* NiPd (I41/amd): EAM (force field) Voigt–Reuss–Hill shear modulus 45.62 GPa, Hill-averaged Young's modulus 124.7 GPa, elastic tensor component C11 183.7 GPa, elastic tensor component C12 147.1 GPa, elastic tensor component C13 137.8 GPa, elastic tensor component C33 196.5 GPa